DFT results

Q: What does r2SCAN meta-GGA give for Ir2P on GaN(000-1)?
A: The interface energy is 1.42 J/m².

Task: estimate the r2SCAN meta-GGA result for the 3C-SiC(110)/MoP interface.
Answer: interface energy 2.69 J/m²

Q: What does r2SCAN meta-GGA give for the β-Ga2O3(001)/TiRe interface?
A: The interface energy is -2.29 J/m².

Q: What does r2SCAN meta-GGA give for Hf2Ni on 3C-SiC(110)?
A: The interface energy is 1.29 J/m².

Task: estimate the r2SCAN meta-GGA result for the Ge(110)/TiCu interface.
Answer: interface energy -0.33 J/m²

Q: What does r2SCAN meta-GGA give for the AlGaN2(000-1)/TiSi2 interface?
A: The interface energy is 0.00 J/m².

Q: What does r2SCAN meta-GGA give for Gd3Si5 on AlN(000-1)?
A: The interface energy is 1.17 J/m².

Q: What does r2SCAN meta-GGA give for the ZnO(000-1)/Zr5Pb3 interface?
A: The interface energy is -3.42 J/m².

Task: estimate the r2SCAN meta-GGA result for HfGe2 on CdSe(10-10).
Answer: interface energy -0.17 J/m²

Q: What does r2SCAN meta-GGA give for the SiGe(110)/PdGa interface?
A: The interface energy is 0.86 J/m².

Q: What does r2SCAN meta-GGA give for the ZnO(000-1)/YAu interface?
A: The interface energy is -3.98 J/m².

Task: estimate the r2SCAN meta-GGA result for the BP(110)/Li interface.
Answer: interface energy -0.64 J/m²

Q: What does r2SCAN meta-GGA give for the Si(110)/Bi interface?
A: The interface energy is 0.64 J/m².

Task: estimate the r2SCAN meta-GGA result for the 4H-SiC(000-1)/TaNi2 interface.
Answer: interface energy 1.63 J/m²

Q: What does r2SCAN meta-GGA give for the Si(100)/Ca5Si3 interface, with N segregated at the interface?
A: The interface energy is -0.24 J/m².

Task: estimate the r2SCAN meta-GGA result for TaPd3 on O-terminated diamond(001).
Answer: interface energy -0.15 J/m²

Task: estimate the r2SCAN meta-GGA result for the Ge(100)/NiGa interface.
Answer: interface energy 0.88 J/m²

Task: estimate the r2SCAN meta-GGA result for the H-terminated diamond(110)/VIr interface.
Answer: interface energy 2.13 J/m²

Q: What does r2SCAN meta-GGA give for the ZnO(000-1)/WN interface?
A: The interface energy is -1.24 J/m².

Q: What does r2SCAN meta-GGA give for the GaN(000-1)/Zr5Pb3 interface?
A: The interface energy is 0.23 J/m².

Task: estimate the r2SCAN meta-GGA result for the CdS(0001)/CoGa3 interface.
Answer: interface energy 0.27 J/m²

Q: What does r2SCAN meta-GGA give for the ZnO(000-1)/Pt3In interface?
A: The interface energy is 0.83 J/m².

Q: What does r2SCAN meta-GGA give for the InAlAs2(110)/MoNi4 interface?
A: The interface energy is 0.85 J/m².

Task: estimate the r2SCAN meta-GGA result for Zr5Si3 on GaAs(110).
Answer: interface energy 0.02 J/m²